## NaMgAgF6 (P312, no. 149)
DFT-r2SCAN results
remark: doubtful: the cells may be in different spin or electronic states, so their differences needn't come from the stated change; without LO-TO splitting
maximum zone-center phonon frequency (no LO-TO splitting): 448 1/cm